Simulation summary

Formula, Symmetry, System, Functional, Result
LiAgAl2Sn2Se8, Imm2, +1% uniaxial strain along [001], r²SCAN, longest Ag bond length in the first coordination shell 2.615 Å; mean transverse strain ε_trans -0.380 %
Ag3PSe4, Pmn21, +0.8% biaxial strain in the (100) plane, r²SCAN, longest Ag bond length in the first coordination shell 3.210 Å; relative change in the (100) interplanar spacing -0.757 %